formula; space group; method; remark; energy of mixing from Ca2RuZn3 and Cd2RuZn3 in the R-3m structure [meV/atom]
Zn3RuCdCa; R3m, #160; optPBE-vdW; doubtful: the cell and its end members may not have kept one structure; -80.73